Computed values

crystal; space group; case; theory; result
PtZrS4; P2/m; under biaxial strain of -1.6% in the (100) plane; HSE; calculated smallest direct gap 1.594 eV
Cd2MnTe3; Cm; +2% uniaxial strain along [010]; GGA-PBEsol; mean electron effective mass 0.13 electron masses
Bi2STe2; -; sheet; HSE03; calculated smallest direct gap 1.653 eV
CuAsTe2; P-4m2; -; GGA-PBEsol; formation energy 0.11 eV per atom
CoNiZnSn; P4mm; -; GGA-PBE; "density of states within about 0.2 eV of the Fermi level 0.539 states/eV per atom; mean Fermi velocity 4.408 10⁵ m/s; spin polarisation near the Fermi level 5.64 %; largest spin moment on one atom 0.762 μB"
Ga2InScO6; P-3m1; under biaxial strain of -2% in the (10-10) plane; GGA-PBE; calculated band gap 2.30 eV
SnZrMg2O6; Fm-3m; -; MACE-MPA-0 (machine-learned potential); volume 13.5 Å³ per atom
Al2PAs; R3m; -; HSE06@PBE; calculated band gap 2.08 eV